Computed values

formula, system, method, remark, minimum recoil energy for ejection [eV], ratio of the threshold recoil energy Tth to the fixed-atom removal energy E_rem
"OH + H on Ge(100)-(2×1), one each per dimer, OH same-side along the row", "recoil ejection of H from the surface, H atom 0.66 Å below the topmost atom, with 1 H-Ge bond to the surface, recoil along the outward surface normal, 1.28 nm² cell, 0 K", r2SCAN molecular dynamics, this method missed its lab check on differences between elements' cohesive energies, 3.22, 1.02
"initially bare Mo(110), then modified (added S: 4.8 per nm²)", "recoil ejection of Mo from the surface, kick along the outward normal to the Mo atom, which has 10 Mo-Mo and 1 Mo-S bonds to the surface and lies 1.83 Å below the highest atom, 0.84 nm² cell at 0 K", r2SCAN molecular dynamics, this method missed its lab check on differences between elements' cohesive energies; it probably has to squeeze past another atom, 7.56, 1.06
"aluminum (110) (clean starting surface, added fluorine coverage 2.2 nm⁻²)", "recoil ejection of F from the surface, 0.90 nm² slab at 0 K, outermost F launched along the outward normal, 1 bond to substrate Al", r2SCAN molecular dynamics, this method missed its lab check on differences between elements' cohesive energies, 6.65, 1.21
"(100) face of Si₀.₅Ge₀.₅, 2×1 reconstructed and covered with one hydrogen per dimer atom, after gaining 4.9 HF units per square nanometer", "recoil ejection of H from the surface, H atom 0.91 Å below the topmost atom, with 1 H-Ge bond to the surface, recoil along the outward surface normal, 1.22 nm² cell, 0 K", r2SCAN molecular dynamics, not checked against measurements, 3.77, 1.10